Simulation summary

We ran PBEsol (partly with r2SCAN force constants) + T-matrix and Boltzmann transport on a Ni-for-C substitution (Ni_C) in 4H-silicon carbide (space group P6_3mc, No. 186) (4H phase, neutral defect at the cubic (k) C site, averaged over crystal directions) (remark: the same calculation in r2SCAN missed its lab check; from a small supercell, whose images affect the defect strongly) and found that its defect concentration at which κ_latt(300 K) is 10% below its defect-free value is 7.4e+17 cm^-3 and its defect concentration at which κ_latt(300 K) is 50% below its defect-free value is 1.9e+19 cm^-3. When W on Sn's site in rutile SnO2 (space group P42/mnm) (charge +2, no free-carrier scattering, averaged over directions) is calculated with r2SCAN + T-matrix and Boltzmann transport (remark: this method missed its lab check on dopants that give free carriers; the defect's scattering is probably a little low; the change in the bonds probably reaches beyond the atoms calculated), the defect concentration at which κ_latt(300 K) is 10% below its defect-free value is 1.9e+19 cm^-3 and the defect concentration at which κ_latt(300 K) is 50% below its defect-free value is 3e+20 cm^-3. We ran HSE06 (partly with r2SCAN force constants) + T-matrix and Boltzmann transport on a C-for-Mg substitution (C_Mg) in rock salt magnesium oxide (Q = -2 e, N_unpaired = 2, C shifted off the lattice site (quasi-interstitial with adjacent vacancy), free-carrier scattering omitted) (remark: the same calculation in r2SCAN missed its lab check on dopants that give free carriers; the defect's scattering is probably a little low; leaves out scattering by the defect's spin or reorientation) and found that its defect concentration at which κ_latt(300 K) is 10% below its defect-free value is 1.3e+19 cm^-3 and its defect concentration at which κ_latt(300 K) is 50% below its defect-free value is 1.6e+20 cm^-3. We ran HSE06 (partly with r2SCAN force constants) + T-matrix and Boltzmann transport on interstitial Li in wurtzite AlN (space group P63mc) (charge +1, no free-carrier scattering, averaged over directions) (remark: the same calculation in r2SCAN missed its lab check on dopants that give free carriers; the defect's scattering is probably a little low) and found that its defect concentration at which κ_latt(300 K) is 10% below its defect-free value is 2e+19 cm^-3 and its defect concentration at which κ_latt(300 K) is 50% below its defect-free value is 3.7e+20 cm^-3.